Computed values

compound; symmetry; system; method; remark; result; measured
YZrP₂ (112̄0) surface; R3̄m; 13.3-Å-thick slab; SOGGA; doubtful: it includes the strain energy of another functional's geometry; E_surf 1.72 J m⁻²; -
BiSbSeTe2; R-3m; -; HISS+SOC; doubtful: the gap is so narrow that the bands may be crossed or inverted; calculated bandgap 0.10 eV; -
Ba2TiNbO6; P4/mmm; -; r2SCAN meta-GGA; -; density of states within about 0.4 eV of the Fermi energy 0.224 states/eV per atom; -
La₂Cu₃Ga₄Al; P4̄m2; neutral V_{Ga} center (site 2 of 3), 30-atom supercell, referenced to the pure elements; r2SCAN meta-GGA; -; E_f 2.02 eV; -
Au₃CuSn₄; P3̄m1; Bi_{Sn} center (site 1 of 4), site fraction 1/24; SG4; -; density of states within about 0.4 eV of the Fermi energy 0.365 states/eV per atom; -
Cu₅Al (101̄0) surface; P6̄2m; 11.5-Å-thick slab; r2SCAN meta-GGA; -; E_surf 1.84 J m⁻²; -
Ti₃Mo₂; -; (0001) film, film thickness ~9 Å, {111}-oriented with respect to the parent cubic axes, Mn in place of the outermost Ti; DFT-LDA; -; work function φ 4.82 eV; -
SnPb₂Cd₂S₅; Cm; -; r2SCAN meta-GGA; -; volume 24.0 Å3/atom; -
In₆GaTe₄Se₃; Cm; neutral V_{In} center (site 5 of 6), 42-atom supercell, referenced to the pure elements; SevenNet-0 (machine-learned potential); -; E_f 0.32 eV; -
Pt₂CuZn; P4/mmm; Al_{Zn} center, site fraction 1/8; r2SCAN meta-GGA; -; "unit-cell parameter a 3.963 angstrom; lattice parameter c 3.513 angstrom; mean dopant-site bond length (CN = 12) 2.691 angstrom; change in average atomic volume -0.002 %"; -
magnesium hexafluorotitanate; Fm3̄m; Au_{Mg} center, site fraction 1/8; DFT (PBEsol); -; energy of substitution 9.51 eV; -
LaNiGa (112̄0) surface; P6₃/mmc; 8.5-Å-thick slab; DFT-LDA; -; calculated bandgap 0.00 eV; -
KTaO3; P4mm; -; DFT (PBEsol); -; compression modulus 201 GPa; KTaO3 (Pm-3m): bulk modulus 230 GPa
TaNbRu₅Co; P4/mmm; neutral Nb_{Ta} center, 32 atoms/cell; mBEEF; -; density of states within about 0.4 eV of the Fermi energy 1.050 states/eV per atom; -
BaSn2Ge2; I4/mmm; neutral C interstitial, 25-atom cell; r2SCAN meta-GGA; doubtful; density of states within about 0.4 eV of the Fermi energy 0.359 states/eV per atom; -
InGa₃AlSb₅ (010) surface; Cm; 4.4-Å-thick slab; HSE06 hybrid DFT; -; "mean NN distance 2.632 angstrom; film thickness t from the outermost nuclear positions 3.001 angstrom; shortest interatomic distance 2.606 angstrom"; -